tetragonal CeThO4 in I4_1/amd, tetragonal, temperature: 300 / Boltzmann equation in PBEsol / PBEsol mean lattice thermal conductivity κL at 300 K: 10.0 W/mK